Calculated properties

Calculations on a top Zr atom (originally bonded to 6 O) carrying 3 tfac (the surface has 3 H on its O atoms; tfac = trifluoroacetylacetonate) on ZrO2(-111) (monoclinic phase, bare surface) (A = 1.33 nm² per surface cell) with r²SCAN+rVV10 (remark: a state may be metastable; crowded by its periodic images) yield an outward displacement of the Zr atom of 1.48 Å and a number of the Zr atom's remaining bonds to the surface of 3.